Within ωB97M-V/SMD//B3LYP-D4, Si–N bond cleavage by aqueous HF2⁻ in the silicon nitride cluster model SiF3-N(SiH3)2 (with 4 extra explicit water molecules and 1 M etchant, via an associative route) (remark: this method missed its lab check) is found to have an electronic energy of INT3 (adduct) relative to the separated reactants of -146.8 kJ/mol, an electronic energy of the fourth transition structure (breaking of the Si–N bond) measured from the reactants at infinite separation of -120.3 kJ/mol and an E_el(product complex) − E_el(separated reactants) of -151.6 kJ/mol.